Calculated properties

According to HSEsol, a (010) film of Mg2CuNiGe2 (about 12 Å thick ({001} on the underlying tetragonal axes)) has an electron work function of 3.79 eV. At the HSE06 level, a (10-10) surface slab of La3Pd6Zn2Al intermetallic (thickness t ≈ 10 Å (ordered-cell indices), Y substitution at the outermost La sites) (remark: doubtful: the cells may differ in a second way, such as a distortion that only some of them made, so their differences needn't come from the stated change) shows an electron work function of 3.99 eV. According to PBEsol, the (001) face of TaPt2Pd intermetallic (space group No. 59) (film thickness 14.5 Å) has an electron work function of 5.22 eV. According to r2SCAN, the (110) face of CaBi intermetallic (space group No. 123) (film thickness 10.5 Å) has an electron work function of 3.37 eV. According to r2SCAN, the (001) surface of YCo2In (space group Pmma) (7.1 Å film) (remark: doubtful) has an electron work function of 3.99 eV. At the PBEsol+SOC level, the (010) face of lithium silver ruthenium oxide (LiAg3Ru2O6) (space group No. 12) (film thickness 4.4 Å) shows an electron work function of 5.33 eV. At the mBEEF level, a (100) surface slab of barium rhodium palladium antimonide (BaRhPdSb2) (thickness t ≈ 9 Å (ordered-cell indices)) shows an electron work function of 3.97 eV. At the optB88-vdW level, the (010) face of Pd5Au intermetallic (space group No. 12) (film thickness 4.1 Å) shows an electron work function of 4.77 eV. At the r2SCAN+SOC level, the (100) face of niobium rhodium arsenide (NbRhAs2) (space group No. 62) (film thickness 8.5 Å) shows an electron work function of 4.68 eV. At the HSE06 level, the (100) face of CoPt2 intermetallic (space group No. 139) (film thickness 4.0 Å) shows an electron work function of 4.49 eV. At the r2SCAN+SOC level, the (001) face of PdNi2Sn4 intermetallic (space group No. 12) (film thickness 10.1 Å) shows an electron work function of 4.37 eV. According to r2SCAN+SOC, the (100) face of TiIn3 intermetallic (space group No. 139) (film thickness 6.2 Å) has an electron work function of 4.26 eV. At the SOGGA level, the (001) surface of rock-salt ScAs (space group Fm-3m) (10.8 Å film) shows an electron work function of 4.29 eV. At the SCAN+rVV10 level, the (101) face of scandium oxide (Sc2O) (space group No. 141) (film thickness 11.9 Å) shows an electron work function of 3.22 eV. According to vdW-DF-C09, the (110) face of MoMn2Al intermetallic (space group No. 123) (film thickness 4.2 Å) (remark: doubtful) has an electron work function of 4.57 eV. According to r2SCAN, the (100) surface of Ti2Ni2Ga (space group P4/mbm) (10.0 Å film) has an electron work function of 3.77 eV.